First-principles data

formula; system; method; remark; change in ionisation energy from the bare film (from the bulk band edge, mean of both faces) [eV]
6-cation-layer unsupported (010) slab of polar Pmn2_1 HfO2; top and bottom surfaces each with 1 H2O added per 26 Å², Miller indices of the 3.4 × 5.1 × 3.8 Å cell; one-shot HSE06 on r²SCAN+rVV10 orbitals and geometries; "not checked against measurements; sensitive to the arrangement of H"; -1.67
isolated slab with 4 metal-atom layers built from bulk ferroelectric Pca21 Hf0.5Zr0.5O2 in the (101) orientation; polar axis along c, alternating Hf and Zr planes, 1 OH⁻ adsorbed on the positive surface and 1 H⁺ on the negative surface per 37 Å² cell; r²SCAN+rVV10; "not checked against measurements; the bare film is only metastable; sensitive to the arrangement of H"; 0.08
isolated slab with 8 metal-atom layers built from bulk ferroelectric Pca21 ZrO2 in the (011) orientation; c as the polar axis, O exchanged for F on the negative surface and F⁻ adsorbed on the positive surface, 3 of each per 1×2 cell of area 76 Å²; one-shot HSE06 on r²SCAN+rVV10 orbitals and geometries; "not checked against measurements; the bare film is only metastable; it may have no barrier to the lower form; only metastable"; 1.06
unsupported 10-cation-layer (110) film of zinc-blende ZnO (space group F-43m); indexing cell 4.5 × 4.5 × 4.5 Å, surface cell 2×2, H2O coverage per face: 6 per 58 Å²; one-shot HSE06 on r²SCAN+rVV10 orbitals and geometries; "not checked against measurements; sensitive to the arrangement of H"; -0.99